Computed values

formula & system & theory & remark & coating-induced spin moment change of the ferromagnetic slab [μB per molecule] \\
\hline
(0001) face of bare cobalt & ordered monolayer of the thiol C2H6S (R-SH → RS* + ½ H2, R = ethyl), 4.76 molecules per nm², 1 per cell & BEEF-vdW on rev-vdW-DF2 geometries & not checked against measurements; uncertain by about 0.2 μB & -0.4 \\